Calculated properties

Calculations on the reaction N2H4* → 2 NH2* on Ru(0001) precovered with 2.5 acac per nm² (1.59 nm² cell, acac: acetylacetonate) with harmonic transition-state theory on r2SCAN+rVV10//rev-vdW-DF2 (remark: the same calculation in rev-vdW-DF2 missed its lab check on clean surfaces' barriers) yield a log10(k_f/s⁻¹) at 200 °C of 6.2, a log10(k_f/s⁻¹) at 300 °C of 7.5, a log10(k_f/s⁻¹) at 400 °C of 8.4 and a log₁₀(k_−1/s⁻¹), reverse step, per site with θ = 1 for each reacting adsorbate, T = 300 °C of -6.4. With harmonic transition-state theory on rev-vdW-DF2, we obtain for CCC* → C2* + C* on Mo(321) (remark: this method missed its lab check on barriers) a log10(k_f/s⁻¹) at 200 °C of 8.6, a log10(k_f/s⁻¹) at 300 °C of 9.4, a log10(k_f/s⁻¹) at 400 °C of 10.0 and a log₁₀(k_−1/s⁻¹), reverse step, per site with θ = 1 for each reacting adsorbate, T = 300 °C of 5.1.